First-principles data

We ran DFT-HSE06 on the (N_As–V_Ga) defect complex in zinc-blende GaAs (charge -2, spin 1/2, about C1 symmetry, nucleus: As with 4 Ga at 2.45 to 2.50 Å, 7.71 Å from the atom with the most spin) (remark: the isotropic part lacks core polarization; in a test radical the isotropic part was over 25% off the all-electron value) and found that its smallest-magnitude principal value of the ⁷⁵As hyperfine tensor is 5.12 MHz, its arsenic-75 hyperfine tensor eigenvalue with the middle absolute value is 6.02 MHz and its ⁷⁵As principal hyperfine coupling constant of largest magnitude is 47.4 MHz.